First-principles data

Crystal; Symmetry; Theory; Remark; Mixing energy relative to MgSi₂ and AlSi₂ in the R3̄m structure [meV per atom]
rhombohedral Mg₃AlSi₈; R3̄m; PBEsol; doubtful: the cell and its end members may not have kept one structure; 6.525